First-principles data

We ran PBE0-D3(BJ)/SMD//B3LYP-D4 with 12 explicit outer waters on [Al(C₂H₃O₂)(H₂O)₅]²⁺(aq) ⇌ [Al(C₂H₃O₂)(OH)(H₂O)₄]⁺(aq) + H⁺(aq) (ligand, in any protonation state: acetate) (remark: the same calculation in ωB97M-V/SMD missed its lab check; the method's mean absolute error on like measurements is 2.2 log units) and found that its negative base-10 logarithm of the acid dissociation constant at 25 °C is 2.4.
When the gas-phase dissociation HfCp(OH)3 → Hf(OH)3 + Cp is calculated with r²SCAN-D4//ωB97X-D3(BJ) (remark: not checked against measurements), the energy required to break the bond at T = 0 K is 3.96 eV.
We ran RPBE ΔSCF on r²SCAN+rVV10 geometries on a C atom (bonded to 3 H and C; one of 2 alike) of intact adsorbed acetone on pristine Cu(111) (coverage 1.14 per nm²) and found that its C 1s XPS peak position on a Fermi-referenced binding-energy scale calibrated with one measured line is 285.19 eV.
When Co(CH₂CHCH₂)* dissociation to Co(CH₂CHCH)* and H* on the Co/Si-terminated CoSi(100) surface with 15.4 preadsorbed Si atoms per nm² (1.17 nm² cell) is calculated with harmonic transition-state theory on RPBE//rev-vdW-DF2 (remark: the surface itself rearranges; the layer rearranges into a higher form than its reference, and a lower one may exist; the barrier may be too low, as DFT didn't follow the whole path), the decadic logarithm of the forward rate coefficient in s⁻¹ at 200 °C is 0.4, the decadic logarithm of the forward rate coefficient in s⁻¹ at 300 °C is 2.6, the decadic logarithm of the forward rate coefficient in s⁻¹ at 400 °C is 4.1 and the base-10 logarithm of the per-site reverse rate constant in s⁻¹ at 300 °C and unit coverages is 3.4.
We ran DFT-PBEsol on the band of the O-H stretch of OH bonded to Hf (the 2nd highest in wavenumber of 3 such; one mode per cell) at the reacting site before the step Hf-O-H* + SiH3(NiPr2) → Hf-O-SiH3* + HNiPr2 (earlier: HfCl4 binds at O-H and loses Cl as HCl, then H2O replaces the grafted group's Cl with OH, releasing HCl (three times)) on α-cristobalite SiO2(101) with 4.9 single silanols per nm² (1.6 nm² cell) and found that its bond length averaged over the stretching bonds is 0.969 Å.
When a Ga atom (bonded to 5 O; 3.73 Å from the defect) at interstitial H (charge +1; as a hydroxyl; nearest metals Ga at 2.4 Å, Ga at 2.5 Å, Ga at 2.6 Å, Ga at 2.6 Å and Ga at 2.7 Å) in amorphous Ga2O3 is calculated with DFT-r2SCAN (remark: such values missed their lab check; a learned potential made the glass), the ⁷¹Ga quadrupole coupling constant (C_Q) is 14.9 MHz and the asymmetry parameter η of the electric field gradient tensor is 0.44.
When the gas-phase dissociative ionization e⁻ + Ir(Me-amd)(C2H4) → Ir(Me-amd) + C2H4⁺ + 2 e⁻ (Me-amd: N,N'-dimethylacetamidinato) is calculated with B2GP-PLYP-D3(BJ)//ωB97X-D3(BJ) (remark: not checked against measurements), the thermochemical onset at 0 K is 12.96 eV.
We ran transition-state theory on rev-vdW-DF2//r²SCAN+rVV10 on the reaction Hf(NMe2)4 → C8H23HfN4* + H* (by C-H scission; Hf(NMe2)4 = tetrakis(dimethylamido)hafnium) at a full inhibitor layer of ethanethiol (bound by EtSH → C2H5S* + ½ H2; 6.3 per nm²) on bare Ru(0001) surface (1.57 nm² cell, gas at 10 Pa) (remark: not checked against measurements; a product has no bond to the surface, and might desorb; assumes that the H is carried off; with estimated vibrations) and found that its log10 of the site-normalized net reaction rate in s⁻¹ at 150 °C, with competing channels neglected is -33.3, its log10 of the site-normalized net reaction rate in s⁻¹ at 250 °C, with competing channels neglected is -28.2 and its log10 of the site-normalized net reaction rate in s⁻¹ at 350 °C, with competing channels neglected is -24.7.
We ran DFT (LDA) on an antiparallel bilayer of H-MoTe2 in AbA BaB stacking (sites lettered from the bottom, anions in capitals) (remark: not checked against measurements) and found that its interlayer separation measured between the facing planes of atoms is 3.280 Å, its interlayer shear mode (SM) frequency for rigid layers is 20.7 cm-1 and its interlayer breathing mode of rigid layers is 28.4 cm-1.
We ran HSE06 on r²SCAN geometries on an In atom (bonded to 5 O at 2.05 to 2.37 Å) in amorphous InGaZnO4 (defect-free, quenched sample 5) (remark: such values missed their lab check, which had only other elements; a learned potential made the glass) and found that its ¹¹⁵In nuclear quadrupole coupling constant (C_Q) is -268 MHz.
When Ba-doped anatase TiO₂ with 1 Ba substituting for Ti and 1 oxygen vacancy per 16 formula units (lowest arrangement found, stress-free, space group Pm, the ideal anatase cell's axes a ≤ b, single domain at 0 K and fixed strain) is calculated with DFT (LDA) (remark: the same calculation in r2SCAN+rVV10 missed its lab check; the anatase cell is partly reconstructed; a very soft mode makes the permittivity uncertain along one axis; functionals disagree on whether it's polar; the cell is polar, so this may be a frozen ferroelectric's response), the average static permittivity ⟨εs⟩ is 67.7, the static k-value in the a direction is 131, the static dielectric tensor component εbb is 46.9 and the static dielectric tensor component εcc is 25.2.
We ran HSE06 on r²SCAN geometries on an In atom (neighbours O at 2.08, 2.16, 2.22, 2.24 and 2.31 Å; H at 1.96 Å; nearest metal In at 3.04 Å; 1.96 Å from the defect) at an O vacancy holding one H (charge +1; as H on metal; the missing O was bonded to 3 In and 1 Ga; nearest metals In at 2.0 Å, In at 2.2 Å, In at 2.3 Å, Ga at 2.9 Å and In at 3.7 Å) in amorphous ternary oxide containing indium and gallium in a mole ratio of 3 to 1 (remark: such values missed their lab check, which had only other elements; a learned potential made the glass) and found that its ¹¹⁵In nuclear quadrupole coupling constant (C_Q) is -214 MHz and its asymmetry parameter η of the electric field gradient tensor is 0.30.
We ran r²SCAN-D4//ωB97X-D3(BJ) on the reactant complex (RC) for the ligand-exchange reaction PtF₆ + BH₃ → PtHF₅ + BH₂F in the gas phase (triplet) (remark: not checked against measurements; strong spin-orbit coupling is left out) and found that its relative enthalpy at 298 K (vs. separated reactants) is -174.0 kJ/mol.
When the reaction AlH(CH3)* → AlH* + CH3* on Al/Ni-terminated NiAl(110) is calculated with harmonic transition-state theory on r²SCAN+rVV10//rev-vdW-DF2 (remark: the same calculation in rev-vdW-DF2 missed its lab check on barriers), the decadic logarithm of the forward rate coefficient in s⁻¹ at 200 °C is 0.5, the decadic logarithm of the forward rate coefficient in s⁻¹ at 300 °C is 2.4, the decadic logarithm of the forward rate coefficient in s⁻¹ at 400 °C is 3.8 and the base-10 logarithm of the per-site reverse rate constant in s⁻¹ at 300 °C and unit coverages is 10.3.
We ran DFT-HSE06 on monoclinic (P21/c) ZrO2 with Sc on 12.5% of the cation sites and compensating vacancies on 3.12% of the O sites (stress-free, one quasi-random Zr28Sc4O62 cell) (remark: not checked against measurements) and found that its mean optical dielectric constant is 4.40.
We ran ωB97M-V without VV10//ωB97X-D3(BJ) on gaseous F3NO (name: trifluoramine oxide) (remark: not checked against measurements) and found that its average static electronic dipole polarizability is 3.72 Å^3.
When cleavage of chlorine from surface-bound AlBrCl, with AlBr and Cl both staying adsorbed, on Al₃Ta(110) terminated by aluminum is calculated with optB88-vdW//rev-vdW-DF2 (remark: the same calculation in rev-vdW-DF2 missed its lab check), the ETS − EIS, with the adsorbed reactant as initial state is 0.50 eV.
When the Σ21 (4-21)[11-2] symmetric tilt grain boundary in rock-salt TiC is calculated with DFT-PBEsol (remark: not checked against measurements), the work of separation (W_sep) is 3.66 J m-2.
When the coherent twin boundary on (111) in Al3Sc (Pm-3m) (under 3% compressive strain along the plane's normal, counting the work against that constant stress) is calculated with LDA on r²SCAN geometries (remark: not checked against measurements), the planar fault energy is 62.1 mJ/m².
We ran scalar-relativistic Hartree-Fock on an isolated pair of neutral Mo and Pd atoms (lowest electronic state found, spin-unrestricted) (remark: unlike r2SCAN's) and found that its number of excess majority-spin electrons at a distance of 0.35 Å is 4, its number of excess majority-spin electrons at a distance of 0.4 Å is 4, its number of excess majority-spin electrons at a distance of 0.45 Å is 6, its number of excess majority-spin electrons at a distance of 0.6 Å is 6, its number of excess majority-spin electrons at a distance of 0.7 Å is 6 and its number of excess majority-spin electrons at a distance of 1.1 Å is 6.
When carbon on oxygen's site with extra fluorine near the interface of amorphous SiO₂ on amorphous InGaZnO₄, model 2 (6.6 Å into the amorphous InGaZnO4 from interface 1) is calculated with DFT-HSE06 (remark: one site in one model), the total spin magnetization in charge state +3 is 0.00 Bohr magnetons.
We ran DD-PBE0 on interstitial O in amorphous In-Ga-Zn-O with an In:Ga:Zn atomic ratio of 4:1:1 (at a site where it rests at charge 0 as a peroxide ion, with O bonded to In at 2.15 Å, In at 2.37 Å, and O bonded to In at 2.15 Å, In at 2.28 Å, In at 2.38 Å, Fermi level at the conduction band minimum, against ½O2) (remark: a learned potential made the glass; not checked against measurements, and a related check on crystals missed; a single hole may be bound too weakly; one site in one model) and found that its defect formation energy, q = -1 is 0.57 eV.
We ran r²SCAN ΔSCF on r²SCAN+rVV10 geometries on a Si atom (in SiH3; bonded to 3 H, and to O of the surface) of reacted SiH4 (split into SiH3 (on O) and H (on Mo)) on Mo(110), with half a layer of O in threefold hollows (2×1) (coverage 0.89 per nm²) (remark: its lab check passed, but had no case like this; other products may be lower) and found that its Si 2p3/2 XPS peak position on a Fermi-referenced binding-energy scale calibrated with one measured line is 101.36 eV.
When the gas-phase dissociative ionization e⁻ + VO(OH)2 → V(OH)2 + O⁺ + 2 e⁻ is calculated with CCSD(T)//ωB97X-D3(BJ) (remark: not checked against measurements; a large triples correction), the thermochemical onset at 0 K is 19.77 eV.
When the ligand transfer F* + Hacac → acac* + HF, which hands acac to a top Al atom (originally bonded to 3 O and 3 F) on α-Al₂O₃(0001) slab with a fluorinated surface holding 15.3 F per nm² (1.37 nm² cell) is calculated with rev-vdW-DF2//r²SCAN+rVV10 (remark: not checked against measurements; a surface atom is also pulled from its site; the product has a lower form), the net reaction energy including product desorption, relative to the separated reactants is 2.28 eV and the E_des of the gaseous product is 0.78 eV.
We ran r²SCAN+rVV10 on adsorbed C₂H₂ on β-Si₃N₄(0001) with surface densities of 6.0 nm⁻² NH₂ and 6.0 nm⁻² NH (coverage 0.67 per nm², intact) (remark: not checked against measurements) and found that its adsorption energy (negative if bound) is -0.26 eV.
When the Langmuir–Hinshelwood step MoCl₄* + H* → MoCl₃* + HCl* on the Si-terminated (101̄1) plane of hexagonal-phase MoSi₂ is calculated with rev-vdW-DF2 (remark: this method missed its lab check; the surface itself rearranges; the saddle is only one stage's, and another may be higher; DFT didn't follow the whole path), the barrier height from the separately adsorbed reactants is 1.12 eV.
We ran ωB97M-V//ωB97X-D3(BJ) on the gas-phase dissociation SiFClBrI⁻ → SiClBrI⁻ + F (remark: not checked against measurements) and found that its D(0 K) is 4.43 eV.
We ran r²SCAN-D4//ωB97X-D3(BJ) on the gas-phase dissociative electron attachment e⁻ + RuMeF → RuMe + F⁻ (remark: not checked against measurements) and found that its thermochemical onset at 0 K is 1.42 eV.
When Ni(Si) in 4H-SiC (on the hexagonal site of Si, net spin 1 μB at charge +1 and 2 μB at charge 0) is calculated with DFT-HSE06 (remark: such values missed their lab check), the full width at half maximum of the emission band at 0 K for electron capture at charge +1 is 0.35 eV.
When a Zn atom (bonded to 4 O at 1.93 to 2.01 Å) (the higher in coupling of 2 such) in amorphous ternary oxide containing indium and zinc in a mole ratio of 1 to 5 (defect-free, quenched sample 1) is calculated with r²SCAN with semicore states (remark: such values missed their lab check; a learned potential made the glass), the C_Q (e²qQ/h) of ⁶⁷Zn is 26.2 MHz.
When the etch step *AlF + *F → AlF2(g) (the Al is an adatom, and takes F from the terrace) on RuAl(110) with a terrace F coverage of 9.0 nm⁻² (1.00 nm² cell) is calculated with rev-vdW-DF2//r²SCAN+rVV10 (remark: not checked against measurements; its electronic state is in doubt; r2SCAN+rVV10's magnetism here may be an artefact), the Ea from the initial state of the path is 0.06 eV and the reverse activation energy from the adsorbed products is 0.35 eV.